First-principles data

rev-vdW-DF2//r2SCAN+rVV10 gives tetrakis(dimethylamido)hafnium adsorbed on a full inhibitor layer of butanethiol (bound by BuSH → C4H9S* + ½ H2; 6.1 per nm²) on pristine W(110) (1.48 nm² supercell) (remark: not checked against measurements) a molecular ΔE_ads (negative for binding) of -0.42 eV. ωB97M-V//r2SCAN+rVV10 gives HfCl4 adsorbed on a full inhibitor layer of butanethiol (bound by BuSH + NH2* → C4H9S* + NH3; 3.8 per nm²), less one molecule per cell, on aminated monoclinic HfO2(001), with 3.8 bridging NH2 and 3.8 bridging OH per nm² (1.06 nm² cell) (remark: not checked against measurements; the slab has a lower form) a molecular ΔE_ads (negative for binding) of -2.37 eV. ωB97M-V//r2SCAN+rVV10 gives bis(hexafluoroacetylacetonato)copper adsorbed on amorphous SiO2 with 4.1 OH/nm² (2.90 nm² supercell) (remark: not checked against measurements; one patch of a glass that a learned potential made; the slab has a lower form) a molecular ΔE_ads (negative for binding) of -1.44 eV. optB88-vdW//r2SCAN+rVV10 predicts that Mo(CO)6 adsorbed on a full inhibitor layer of butanal (bound by butanal → C4H7O* + ½ H2; 5.6 per nm²), less one molecule per cell, on TiN (100), bare (1.78 nm² supercell) (remark: not checked against measurements) has a molecular ΔE_ads (negative for binding) of -0.66 eV.